Formula, Case, Theory, Remark, Shortest bond length Si-C [Å], Longest bond length Si-C [Å], Bond length Si-O (to the surface) [Å], Height above the adsorbate-free surface's top heavy atom [Å]
"hydroxylated wurtzite ZnO(0001), with 5.6 bridging OH per nm²", "Si atom (in C3H9Si; bonded to 3 C, and to O of the surface) of reacted SiMe3Cl (split into C3H9Si (on O) and Cl (on Zn)), coverage 0.92 per nm²", r2SCAN+rVV10, the slab has an unscreened polarization field; other products may be lower, 1.87, 1.88, 1.62, 2.0